Computed values

When GeK3Ni3O17Ta3 (P3m1, #156) is calculated with r²SCAN, the calculated hydrostatic band-gap deformation potential (∂Eg/∂ ln V) is -2.40 eV, the pressure derivative of the band gap is 12.2 meV per GPa and the calculated hydrostatic deformation potential of the lowest direct gap (dE_g^dir/dlnV) is -1.70 eV.

When double perovskite Ba2LiO6Re (Fm-3m, #225) is calculated with r²SCAN, the calculated hydrostatic band-gap deformation potential (∂Eg/∂ ln V) is -0.24 eV, the pressure derivative of the band gap is 2.5 meV per GPa and the calculated hydrostatic deformation potential of the lowest direct gap (dE_g^dir/dlnV) is -0.28 eV.